DFT results

Q: What does r2SCAN+rVV10 give for (Li, Ta)-codoped AlN in the rocksalt structure (8.33% and 8.33% of cation sites, respectively) (stress-free, one quasi-random Al40Li4Ta4N48 cell)?
A: The volume per cation site is 17.10 Å³.

Task: estimate the r2SCAN+rVV10 result for wurtzite GaN with 33.3% Lu on the cation sublattice ((0001) film at +1% biaxial strain, one quasi-random Ga32Lu16N48 cell, lowest unconstrained path found for polarization reversal in 48 formula units).
Answer: volume per cation site (at the transition state) 26.26 Å³, c/a ratio (at the transition state) 1.555 and calculated band gap (at the transition state) 2.00 eV